Simulation summary

| compound | system | method | remark | quadrupole coupling C_Q of ¹⁷O [MHz] |
|---|---|---|---|---|
| amorphous InGaZnO4 (cooled at 3 K/ps) | O atom (bonded to 2 In and 1 Ga; 3.82 Å from the defect) at an O vacancy (charge +2; the missing O was bonded to 1 Ga and 2 Zn; nearest metals Ga at 2.0 Å, Zn at 2.1 Å, Zn at 2.7 Å, Ga at 3.1 Å and Ga at 3.1 Å) | HSE06 on r2SCAN geometries | such values missed their lab check; a learned potential made the glass; the structure isn't a minimum in HSE06; includes a lasting rearrangement of the glass | 5.01 |
| amorphous oxide with a metal composition of In:Ga:Zn = 1:1:2 | O atom (bonded to 3 In and 1 Ga; 3.39 Å from the defect) at interstitial H (charge +1; as a hydroxyl; nearest metals Zn at 2.3 Å, In at 2.6 Å, In at 2.8 Å, Ga at 2.8 Å and Zn at 3.3 Å) | LAK on r2SCAN geometries | such values missed their lab check; a learned potential made the glass | 1.53 |